Calculated properties

HSEsol gives Ca3SnSe4 (space group P4/mmm) (-1.6% biaxial strain in the (001) plane) a calculated energy gap of 0.44 eV.